With SevenNet-l3i5 (machine-learned potential), we obtain for Cu3FeS4 (P-43m) an average volume per atom of 19.2 Å3/atom.